Simulation summary

Compound & Symmetry & Case & Method & Remark & Surface energy γ [J/m²] \\
\hline
AgInSn & R3m & (11-20) surface, 6.7 Å film & r2SCAN+SOC & doubtful: it includes the strain energy of another functional's geometry & 0.3 \\
(10$\bar{1}$0) hexagonal Bi$_2$La$_6$Zn surface & P$\bar{6}$2m, hexagonal & 22.4 Å film & DFT-LDA & doubtful: it includes the strain energy of another functional's geometry & 0.9 \\
(10$\bar{1}$0) trigonal Pb$_5$S$_4$Se$_2$Sn surface & P$\bar{3}$m1, trigonal & 10.9 Å film & HSE & doubtful: it includes the strain energy of another functional's geometry & 0.3 \\
(010) orthorhombic Ag$_2$AsSe$_3$ surface & Imm2, orthorhombic & 12.0 Å film & MS0 & doubtful: it includes the strain energy of another functional's geometry & 0.2 \\
(110) L10 IrTa surface & - & 4.0 Å film & r2SCAN+SOC & - & 3.0 \\
CaPdPtGe2 & I-4m2 & (100) surface, 6.4 Å film & r²SCAN & - & 1.0 \\
(110) cubic AgAuPdSn surface & F$\bar{4}$3m, cubic & 18.4 Å film & r2SCAN+rVV10 & doubtful: the cells may differ in a second way, such as a distortion that only some of them made, so their differences needn't come from the stated change & 1.0 \\
(100) monoclinic Mo$_3$Ta$_4$W$_4$ surface & C2/m, monoclinic & 14.3 Å film & HISS & doubtful: it includes the strain energy of another functional's geometry & 3.7 \\
(100) tetragonal Al$_2$BaGe$_2$ surface & I4/mmm, tetragonal & 8.5 Å film & DFT-LDA & doubtful: it includes the strain energy of another functional's geometry & 0.9 \\
(100) orthorhombic Al$_2$BaMgSi surface & Imm2, orthorhombic & 9.0 Å film & rev-vdW-DF2 & doubtful: it includes the strain energy of another functional's geometry & 0.8 \\
orthorhombic gallium vanadate (GaVO$_4$) & Cmcm, orthorhombic & (110) facet, 9.2 Å film & r²SCAN & - & 2.2 \\
Ti4CN3 & P2/c & (110) surface, 7.6 Å film & HSEsol & doubtful: it includes the strain energy of another functional's geometry & 2.4 \\
SrCu3 & P63/mmc & (10-10) surface, 10.8 Å film & r²SCAN & - & 1.3 \\
Y2NiAs2 & P63/mmc & (11-20) surface, 4.0 Å film & GGA-PBEsol & - & 1.4 \\
(100) monoclinic Hf$_2$In$_3$Ti$_4$ surface & C2/m, monoclinic & 6.9 Å film & r2SCAN+D3(BJ) & - & 2.0 \\
Ag2InGaTe4 & I-42m & (100) surface, 12.5 Å film & HSE & - & 0.4 \\
(100) tetragonal Li$_2$MgO$_4$Ti surface & I$\bar{4}$m2, tetragonal & 8.1 Å film & rigid-ion Morse (force field) & - & 1.0 \\
ZrAu3 & Pmmn & (100) surface, 4.8 Å film & MACE-MPA-0 (machine-learned potential) & - & 0.9 \\
TaW4 & I4/m & (100) surface, 17.8 Å film & r2SCAN+SOC & doubtful: it includes the strain energy of another functional's geometry & 3.9 \\
(001) tetragonal Al$_3$Mo$_5$ surface & I4/mcm, tetragonal & 4.4 Å film & PET-MAD-S 1.6 (machine-learned potential) & - & 2.3 \\
(010) monoclinic AlAsCa$_2$Ge surface & P2$_1$/m, monoclinic & 4.2 Å film & r²SCAN & - & 0.9 \\
BaIr2Sn2 & I4/mmm & (101) surface, 8.3 Å film & PET-MAD-S 1.6 (machine-learned potential) & - & 1.0 \\
SrPbSe2 & R-3m & (11-20) surface, 4.4 Å film & SevenNet-0 (machine-learned potential) & - & 0.3 \\
(11$\bar{2}$0) trigonal Br$_6$KNaTe surface & P312, trigonal & 3.7 Å film & PET-OMat-S (machine-learned potential) & - & 0.2 \\